1. Ca2FeO4 (Cmce): r²SCAN formation energy per atom -2.55 eV/atom
2. TiTaMn₆ (Pmm2, orthorhombic): r²SCAN formation energy per atom -0.01 eV/atom